tetragonal Mg3BN3 in P4/mmm, #123, uniaxially strained by +1.5% along [001] by vdW-DF2 -> calculated minimum direct band gap 0.685 eV